First-principles data

Formula & System & Method & Remark & Result \\
\hline
amorphous mixed oxide of indium, gallium and zinc in the atomic proportions 3:2:1 & In atom (bonded to 6 O; 2.64 Å from the defect) at interstitial H (charge +1; as a hydroxyl; nearest metals Ga at 2.5 Å, In at 2.6 Å, In at 2.8 Å, In at 3.1 Å and In at 3.3 Å) & DFT (r2SCAN) & such values missed their lab check, which had only other elements; a learned potential made the glass & quadrupole coupling C_Q of ¹¹⁵In -61 MHz; field-gradient asymmetry η 0.66 \\
amorphous InGaZnO$_{4}$ (a-InGaZnO$_{4}$) & In atom (bonded to 6 O; 3.96 Å from the defect) at an O vacancy (charge +2; the missing O was bonded to 4 Zn; nearest metals Zn at 2.3 Å, Zn at 2.4 Å, Zn at 2.4 Å, Zn at 3.3 Å and Zn at 3.4 Å) & LAK on r²SCAN geometries & such values missed their lab check, which had only other elements; a learned potential made the glass & quadrupole coupling C_Q of ¹¹⁵In 163 MHz \\
amorphous In-Ga oxide (In:Ga = 1:1) & In atom (bonded to 6 O at 2.10 to 2.55 Å), defect-free, quenched sample 5 & r²SCAN with semicore states & such values missed their lab check, which had only other elements; a learned potential made the glass & quadrupole coupling C_Q of ¹¹⁵In 298 MHz \\
a-In-Zn-O (cation ratio In:Zn = 2:1) & In atom (bonded to 6 O; 3.86 Å from the defect) at an O vacancy (charge +2; the missing O was bonded to 4 In; nearest metals In at 2.1 Å, In at 2.3 Å, In at 2.5 Å, In at 2.6 Å and In at 3.3 Å) & DFT (r2SCAN) & such values missed their lab check, which had only other elements; a learned potential made the glass; the sign means little, as η is near 1 & quadrupole coupling C_Q of ¹¹⁵In 195 MHz; field-gradient asymmetry η 0.91 \\
amorphous In-Ga-Zn oxide (In:Ga:Zn = 5:1:6) & In atom (bonded to 6 O at 2.09 to 2.52 Å), defect-free, quenched sample 6 & LAK on r²SCAN geometries & such values missed their lab check, which had only other elements; a learned potential made the glass & quadrupole coupling C_Q of ¹¹⁵In 239 MHz \\
a-In-Ga-O (cation ratio In:Ga = 2:1) & In atom (bonded to 4 O and 1 H; to 5 O without the defect; 1.82 Å from the defect) at an O vacancy with one H 4.3 Å away (charge -1; as H on metal; the missing O was bonded to 2 In and 1 Ga; the metals nearest to the vacant site are In at 1.8 Å, In at 2.0 Å, In at 2.2 Å, In at 2.3 Å and In at 3.8 Å) & HSE06 on r²SCAN geometries & such values missed their lab check, which had only other elements; a learned potential made the glass; it may ionize in a larger cell; metals trap two of the electrons, and in HSE06 such forms are almost never as stable as charge +1 & quadrupole coupling C_Q of ¹¹⁵In -147 MHz \\
amorphous mixed oxide of indium, gallium and zinc in the atomic proportions 2:3:1 & In atom (bonded to 5 O; to 4 O without the defect; 2.59 Å from the defect) at interstitial H (charge +1; as a hydroxyl; nearest metals Ga at 2.3 Å, Zn at 2.5 Å, In at 2.6 Å, Ga at 3.0 Å and In at 3.2 Å) & HSE06 on r²SCAN geometries & such values missed their lab check, which had only other elements; a learned potential made the glass & quadrupole coupling C_Q of ¹¹⁵In -227 MHz \\
amorphous mixed oxide of indium, gallium and zinc in the atomic proportions 1:4:1 & In atom (bonded to 7 O; to 6 O without the defect; 2.78 Å from the defect) at interstitial H (charge +1; as a hydroxyl; nearest metals Zn at 2.4 Å, In at 2.7 Å, In at 2.8 Å, Zn at 2.9 Å and Ga at 3.2 Å) & DFT (r2SCAN) & such values missed their lab check, which had only other elements; a learned potential made the glass & quadrupole coupling C_Q of ¹¹⁵In -308 MHz; field-gradient asymmetry η 0.24 \\
a-In-Ga-O (cation ratio In:Ga = 3:1) & In atom (bonded to 5 O; 2.85 Å from the defect) at an O vacancy (charge +2; the missing O was bonded to 3 In; nearest metals In at 2.5 Å, In at 2.6 Å, In at 2.9 Å, Ga at 3.1 Å and In at 3.2 Å) & LAK on r²SCAN geometries & such values missed their lab check, which had only other elements; a learned potential made the glass; includes a lasting rearrangement of the glass & quadrupole coupling C_Q of ¹¹⁵In 249 MHz \\
a-In-Zn-O (cation ratio In:Zn = 5:1) & In atom (bonded to 5 O; 2.34 Å from the defect) at an O vacancy (charge 0; the missing O was bonded to 3 In; nearest metals In at 2.3 Å, In at 2.3 Å, In at 2.4 Å, In at 2.8 Å and In at 3.2 Å) & HSE06 on r²SCAN geometries & such values missed their lab check, which had only other elements; a learned potential made the glass & quadrupole coupling C_Q of ¹¹⁵In 195 MHz \\
a-In-Zn-O (cation ratio In:Zn = 1:2) & In atom (bonded to 5 O; 3.12 Å from the defect) at an O vacancy holding one H (charge -1; as H on metal; the missing O was bonded to 2 In and 2 Zn; nearest metals In at 1.9 Å, Zn at 2.1 Å, Zn at 2.1 Å, In at 2.2 Å and Zn at 3.5 Å) & LAK on r²SCAN geometries & such values missed their lab check, which had only other elements; a learned potential made the glass; it may ionize in a larger cell; metals trap two of the electrons, and in HSE06 such forms are almost never as stable as charge +1 & quadrupole coupling C_Q of ¹¹⁵In 135 MHz \\
amorphous mixed oxide of indium, gallium and zinc in the atomic proportions 10:1:1 & In atom (bonded to 5 O; 2.49 Å from the defect) at an O vacancy holding one H (charge +1; as H on metal; the missing O was bonded to 4 In; nearest metals In at 2.0 Å, In at 2.5 Å, In at 2.6 Å, In at 3.4 Å and In at 4.2 Å) & HSE06 on r²SCAN geometries & such values missed their lab check, which had only other elements; a learned potential made the glass; the sign means little, as η is near 1 & quadrupole coupling C_Q of ¹¹⁵In -204 MHz \\